formula; space group; system; functional; remark; result
tetragonal FeTe; P4/nmm; sheet, 1 layer; DFT (LDA); doubtful; "electronic density of states near the Fermi level (within about 0.2 eV) 0.677 states/eV per atom; spin polarization around the Fermi energy -32.76 %"
In6Al; C2/m; (100) surface, 5.8 Å film; DFT (LDA); -; electronic density of states near the Fermi level (within about 0.2 eV) 0.524 states/eV per atom
W-Mo compound W6Mo; C2/m; (110) slab, 4.3 Å film; r2SCAN+SOC; -; electronic density of states near the Fermi level (within about 0.2 eV) 0.873 states/eV per atom
C49-Si2Ti; -; (001) slab, 5.3 Å film; DFT (r2SCAN); -; electronic density of states near the Fermi level (within about 0.2 eV) 0.431 states/eV per atom